single H$_2$S molecule on suspended single-layer h-BN containing a one-ring, six-atom vacancy with 6 singly H-terminated edge atoms, permeation TS by r2SCAN+rVV10 => shortest contact distance d$_{min}$ from S in the molecule to H in the sheet 2.18 angstrom, longest S-H bond length in the molecule 1.344 Å, pore expansion (mean in-plane displacement of the nearest atoms away from the guest) 0.24 angstrom, largest sheet-atom displacement 1.89 angstrom, sheet deformation energy 1.43 eV, magnetic moment from the integrated net spin density 0.00 μB
single H$_2$S molecule on a suspended graphene membrane with one hydrogen-passivated pore (six atoms of one ring removed, 6 edge sites, one H per site), at the bottom of the physisorption potential well by r2SCAN+rVV10 => shortest contact distance d$_{min}$ from S in the molecule to H in the sheet 3.09 angstrom, longest S-H bond length in the molecule 1.343 Å, largest sheet-atom displacement 0.17 angstrom, magnetic moment from the integrated net spin density 0.00 μB